Simulation summary

## Bi2Sn4Se7 (C2/m), holes
HSE06 + SOC results
thermopower at 900 K for a doping level of 1e+18 cm⁻³: -42 μV/K
thermopower at 900 K for a doping level of 1e+19 cm⁻³: -40 μV/K
thermopower at 900 K for a doping level of 1e+20 cm⁻³: -19 μV/K
thermopower at 900 K for a doping level of 1e+21 cm⁻³: 65 μV/K

## NaCuTe (P4/nmm), electrons
HSE06 + SOC results
thermopower at 900 K for a doping level of 1e+18 cm⁻³: -404 μV/K
thermopower at 900 K for a doping level of 1e+19 cm⁻³: -220 μV/K
thermopower at 900 K for a doping level of 1e+20 cm⁻³: -121 μV/K

## paraelectric SbSI, n-type conduction
r²SCAN + SOC results
thermopower at 900 K for a doping level of 1e+18 cm⁻³: -652 μV/K
thermopower at 900 K for a doping level of 1e+19 cm⁻³: -454 μV/K
thermopower at 900 K for a doping level of 1e+20 cm⁻³: -258 μV/K
thermopower at 900 K for a doping level of 1e+21 cm⁻³: -86 μV/K

## Bi2SeS2 (R-3m), n-type conduction
r²SCAN + SOC results
remark: The undoped crystal's own electrons and holes change the coefficient by 10 μV/K or more up to 10¹⁸ per cm³ at 600 K and up to 10¹⁹ at 900 K, and the second set's often at heavier doping and lower temperature too. Those values hang on the gap, and on giving electrons and holes the same relaxation time. r2SCAN usually makes a gap too narrow. HSE06 gives these bands a gap of 0.62 eV
thermopower at 900 K for a doping level of 1e+18 cm⁻³: -119 μV/K
thermopower at 900 K for a doping level of 1e+19 cm⁻³: -196 μV/K
thermopower at 900 K for a doping level of 1e+20 cm⁻³: -129 μV/K

## La3ReO8 (Cmcm), p-type transport
r²SCAN + SOC results
thermopower at 900 K for a doping level of 1e+18 cm⁻³: 834 μV/K
thermopower at 900 K for a doping level of 1e+19 cm⁻³: 636 μV/K
thermopower at 900 K for a doping level of 1e+20 cm⁻³: 437 μV/K
thermopower at 900 K for a doping level of 1e+21 cm⁻³: 238 μV/K

## PtSeO3 (P2_1/m), n-type conduction
HSE06 + SOC results
thermopower at 900 K for a doping level of 1e+18 cm⁻³: -770 μV/K
thermopower at 900 K for a doping level of 1e+19 cm⁻³: -571 μV/K
thermopower at 900 K for a doping level of 1e+20 cm⁻³: -374 μV/K
thermopower at 900 K for a doping level of 1e+21 cm⁻³: -189 μV/K

## SbSBr (Pnma), p-type transport
r²SCAN + SOC results
thermopower at 900 K for a doping level of 1e+18 cm⁻³: 783 μV/K
thermopower at 900 K for a doping level of 1e+19 cm⁻³: 585 μV/K
thermopower at 900 K for a doping level of 1e+20 cm⁻³: 389 μV/K
thermopower at 900 K for a doping level of 1e+21 cm⁻³: 205 μV/K

## Zn(IO3)2 (P2_1), p-type transport
r²SCAN + SOC results
thermopower at 900 K for a doping level of 1e+18 cm⁻³: 825 μV/K
thermopower at 900 K for a doping level of 1e+19 cm⁻³: 626 μV/K
thermopower at 900 K for a doping level of 1e+20 cm⁻³: 428 μV/K
thermopower at 900 K for a doping level of 1e+21 cm⁻³: 230 μV/K

## Rb3(CO3)F (R-3c), p-type transport
HSE06 + SOC results
remark: The holes are so heavy that they may hop rather than move in bands, which the calculation assumes
thermopower at 900 K for a doping level of 1e+18 cm⁻³: 787 μV/K
thermopower at 900 K for a doping level of 1e+19 cm⁻³: 588 μV/K
thermopower at 900 K for a doping level of 1e+20 cm⁻³: 390 μV/K
thermopower at 900 K for a doping level of 1e+21 cm⁻³: 186 μV/K

## tetragonal BiOBr (P4/nmm), p-type transport
HSE06 + SOC results
thermopower at 900 K for a doping level of 1e+18 cm⁻³: 816 μV/K
thermopower at 900 K for a doping level of 1e+19 cm⁻³: 617 μV/K
thermopower at 900 K for a doping level of 1e+20 cm⁻³: 420 μV/K
thermopower at 900 K for a doping level of 1e+21 cm⁻³: 227 μV/K

## FeSi-type RuGe, n-type conduction
r²SCAN + SOC results
remark: The undoped crystal's own electrons and holes change the coefficient by 10 μV/K or more up to 10²⁰ per cm³ at 300 K, up to 10²¹ at 600 K and up to 10²¹ at 900 K, and the second set's often at heavier doping and lower temperature too. Those values hang on the gap, and on giving electrons and holes the same relaxation time. HSE06 gives these bands a gap of 0.52 eV
thermopower at 900 K for a doping level of 1e+18 cm⁻³: -12 μV/K
thermopower at 900 K for a doping level of 1e+19 cm⁻³: -13 μV/K
thermopower at 900 K for a doping level of 1e+20 cm⁻³: -22 μV/K
thermopower at 900 K for a doping level of 1e+21 cm⁻³: -93 μV/K

## Li7Ge2 (Cmmm), p-type transport
HSE06 + SOC results
thermopower at 900 K for a doping level of 1e+18 cm⁻³: -8 μV/K
thermopower at 900 K for a doping level of 1e+19 cm⁻³: -8 μV/K
thermopower at 900 K for a doping level of 1e+20 cm⁻³: -8 μV/K
thermopower at 900 K for a doping level of 1e+21 cm⁻³: -11 μV/K

## CuPtGaO4 (Imma), electrons
r²SCAN + SOC results
remark: The undoped crystal's own electrons and holes change the coefficient by 10 μV/K or more up to 10¹⁹ per cm³ at 600 K and up to 10²⁰ at 900 K, and the second set's often at heavier doping and lower temperature too. Those values hang on the gap, and on giving electrons and holes the same relaxation time. r2SCAN usually makes a gap too narrow. HSE06 gives these bands a gap of 1.43 eV
thermopower at 900 K for a doping level of 1e+18 cm⁻³: -307 μV/K
thermopower at 900 K for a doping level of 1e+19 cm⁻³: -314 μV/K
thermopower at 900 K for a doping level of 1e+20 cm⁻³: -281 μV/K
thermopower at 900 K for a doping level of 1e+21 cm⁻³: -155 μV/K

## Hf3Pt4Bi2Sb2 (I-42m), n-type conduction
r²SCAN + SOC results
remark: The undoped crystal's own electrons and holes change the coefficient by 10 μV/K or more up to 10¹⁸ per cm³ at 600 K and up to 10¹⁹ at 900 K, and the second set's often at heavier doping and lower temperature too. Those values hang on the gap, and on giving electrons and holes the same relaxation time. HSE06 gives these bands a gap of 0.71 eV
thermopower at 900 K for a doping level of 1e+18 cm⁻³: -144 μV/K
thermopower at 900 K for a doping level of 1e+19 cm⁻³: -291 μV/K
thermopower at 900 K for a doping level of 1e+20 cm⁻³: -164 μV/K
thermopower at 900 K for a doping level of 1e+21 cm⁻³: -94 μV/K

## luzonite-type In0.25Ga0.75P (P-43m), p-type transport
HSE06 + SOC results
thermopower at 900 K for a doping level of 1e+18 cm⁻³: 683 μV/K
thermopower at 900 K for a doping level of 1e+19 cm⁻³: 485 μV/K
thermopower at 900 K for a doping level of 1e+20 cm⁻³: 291 μV/K
thermopower at 900 K for a doping level of 1e+21 cm⁻³: 120 μV/K

## Rh2UO6 (P4_2/mnm), n-type conduction
r²SCAN + SOC results
remark: The undoped crystal's own electrons and holes change the coefficient by 10 μV/K or more up to 10¹⁸ per cm³ at 300 K, up to 10²⁰ at 600 K and up to 10²¹ at 900 K, and the second set's often at heavier doping and lower temperature too. Those values, of which some even have their sign reversed, hang on the gap, and on giving electrons and holes the same relaxation time. r2SCAN usually makes a gap too narrow. HSE06 gives these bands a gap of 1.95 eV; The electrons are so heavy that they may hop rather than move in bands, which the calculation assumes
thermopower at 900 K for a doping level of 1e+18 cm⁻³: 336 μV/K
thermopower at 900 K for a doping level of 1e+19 cm⁻³: 336 μV/K
thermopower at 900 K for a doping level of 1e+20 cm⁻³: 324 μV/K
thermopower at 900 K for a doping level of 1e+21 cm⁻³: -58 μV/K